Computed values

Cs<sub>4</sub>KCd<sub>3</sub>F<sub>12</sub> in #229; DFT-r2SCAN; electron occupation of the 5p subshell per cesium atom: 6.0; mean energy of the filled cesium 5p states measured from the Fermi level: -5.11 eV; electron occupation of the 3p subshell per potassium atom: 6.0; mean energy of the filled potassium 3p states measured from the Fermi level: -9.76 eV; electron occupation of the 4d subshell per cadmium atom: 9.9; mean energy of the filled cadmium 4d states measured from the Fermi level: -5.43 eV